According to r2SCAN on r2SCAN+rVV10 geometries, a surface Ru atom (bonded to H and 9 Ru, and to O of the adsorbate; level with the adsorbate-free surface's top heavy atom; one of 3 alike) beside adsorbed atomic O on Ru(0001) surface with a monolayer of hydrogen adsorbed at fcc hollow sites (adsorbed at a surface density of 0.99 × 10¹⁴ per cm²) (remark: at best metastable, as a reacted form is lower; a bond of the surface opens) has a Bader charge of Ru (ground state) of 0.34 e and a Bader charge of Ru (with the core hole, counting its charge) of 0.01 e. According to r2SCAN on r2SCAN+rVV10 geometries, a Ru atom (in C12H13Ru; bonded to 7 C, and to 2 Al and Ru of the surface) of reacted (benzene)(1,3-cyclohexadiene)ruthenium (split into C12H13Ru (on Al and Ru) and H (on Ru)) on RuAl(110) (clean surface) (adsorbed at a surface density of 1.00 × 10¹⁴ per cm²) (remark: other products may be lower) has a Bader charge of Ru (ground state) of 0.01 e, a Bader charge of Ru (with the core hole, counting its charge) of -0.23 e and an adsorbate's gain of Bader electrons with the core hole (which overstates the charge transfer) of 0.92.